Simulation summary

[r²SCAN+rVV10] trigonal Ge1 Li1 Mg1 S3 in P3̄1m: bulk modulus = 52 GPa
[DFT (r2SCAN)] Y2Be2O5 in C2/c: bulk modulus = 164 GPa
[DFT (r2SCAN)] Mn2Co2Ni2SnGe in Pmmm: bulk modulus = 167 GPa
[DFT (r2SCAN)] tetragonal Ge2 La1 Mn2 in I4/mmm: bulk modulus = 79 GPa
[r²SCAN+U+rVV10] monoclinic Cl8 Co12 Hg2 O41 Si16 in Cm: bulk modulus = 48 GPa
[r²SCAN+U] monoclinic La2 Mo1 O6 in C2/c: bulk modulus = 98 GPa
[DFT (r2SCAN)] tetragonal F12 Li1 Mg4 Rh1 in I4₁md: bulk modulus = 96 GPa
[DFT (r2SCAN)] orthorhombic Al2 Sr1 Zn3 in Cmmm: bulk modulus = 66 GPa
[DFT (PBEsol)] cubic Hf1 Ni6 Zr1 in Fm3̄m: bulk modulus = 196 GPa
[r²SCAN+rVV10] RbSiF5 in Cm: bulk modulus = 8 GPa
[DFT (r2SCAN)] triclinic Cd1 Ge2 Hg2 Mg1 P8 Si2 in P1: bulk modulus = 77 GPa
[DFT (r2SCAN)] TlBa2F7 in R-3: bulk modulus = 66 GPa
[r²SCAN+rVV10] rhombohedral S2 Sc5 Se6 in R3̄m: bulk modulus = 52 GPa
[DFT (r2SCAN)] Na2YF5 in Cmcm: bulk modulus = 51 GPa
[DFT (r2SCAN)] potarite (PdHg) in P4/mmm: bulk modulus = 130 GPa
[r²SCAN+rVV10] KNb3Cl8 in P3m1: bulk modulus = 28 GPa
[r²SCAN+U] trigonal Gd1 Li1 Mg2 Mo6 O16 in P3m1: bulk modulus = 125 GPa
[DFT (r2SCAN)] tetragonal F2 Ga2 Mg6 O18 Sb2 Zn5 in I4̄: bulk modulus = 152 GPa
[r²SCAN+rVV10] monoclinic Cd1 Cl3 F1 H4 O1 in C2/m: bulk modulus = 19 GPa
[r²SCAN+rVV10] rhombohedral B16 O2 Rb1 Sc7 Ta2 in R3̄m: bulk modulus = 199 GPa
[r²SCAN+U] monoclinic Ca1 O8 V7 in C2/m: bulk modulus = 175 GPa
[DFT (r2SCAN)] monoclinic Cr2 Ge1 O5 in C2/c: bulk modulus = 209 GPa
[DFT (r2SCAN)] NbW8 in I4/mmm: bulk modulus = 303 GPa
[r²SCAN+rVV10] Nb3TeI7 in P3m1: bulk modulus = 28 GPa